{"formula": "θ-TaN(0001), with a full layer of NH in the places of the next N", "case": "reaction N-H* + SiMe3(NMe2) → N-SiMe3* + HNMe2 (first ligand exchange), 0.89 nm² cell", "xc": "r2SCAN+rVV10", "remark": "its electronic state is in doubt", "Bader charge of the reacting H atom at the transition state [e]": 0.48, "Bader charge of the reacting Si atom at the transition state [e]": 2.81}
{"formula": "hydrogen-terminated diamond(111), one H atom per top C", "case": "etch step (*C)2CH2 + H(g) → (*C)CH3 + *C• (H• breaking the C-C back bond; once the site has reacted with 1 H2), lateral cell area of 0.88 nm²", "xc": "r2SCAN+rVV10", "Bader charge of the reacting H atom at the transition state [e]": -0.07}